With DFT-PBE, we obtain for V(Sn)^{0} (next to 1 Ge and 3 Sn) in Sn2GeSi [P3m1] (36-atom cell) a mean density of states in a window of roughly ±0.4 eV centred on EF of 0.257 states/eV per atom.

Calculations on TaNbRu6 [P4/mmm] with DFT (r2SCAN) yield a mean density of states in a window of roughly ±0.4 eV centred on EF of 1.074 states/eV per atom.

Calculations on Sc3HfZr2FeTe2 [Pm] with DFT-PBEsol (remark: doubtful) yield a mean density of states in a window of roughly ±0.4 eV centred on EF of 0.943 states/eV per atom.

Calculations on a nanosheet of BiTaSe4 with RPBE yield a mean density of states in a window of roughly ±0.4 eV centred on EF of 0.277 states/eV per atom.